DFT results

1. Pt(001) top electrode / P4mm BaTiO3(001) / SrO-terminated SrRuO3(001) bottom electrode stack under short-circuit conditions, 17 cation planes thick, ending in TiO2, cubic perovskite SrRuO3 and fcc Pt strained to fit the film, abrupt single-domain model, polarized away from the top interface, at the interface that the polarization points toward: r2SCAN+rVV10 (remark: not checked against measurements) areal density of contacts from the film's Ti to the electrode's Sr 25.4 per nm², shortest length of contacts from the film's Ti to the electrode's Sr 3.41 Å, mean length of contacts from the film's Ti to the electrode's Sr 3.41 Å, areal density of contacts from the film's Ba to the electrode's Sr 6.4 per nm², shortest length of contacts from the film's Ba to the electrode's Sr 4.00 Å, mean length of contacts from the film's Ba to the electrode's Sr 4.00 Å